compound  symmetry  system  theory  net magnetic moment [μB per atom]
O6Sr3V2  I4/mmm  -  DFT-PBEsol  0.23
IrO4W  I4_1md  -  DFT-PBEsol  0.16
As2BaCrNi  I-4m2  +3.6% isotropic strain within the (100) plane  DFT-PBEsol  0.40
KOsF6  R-3m  -  PBEsol+SOC  0.35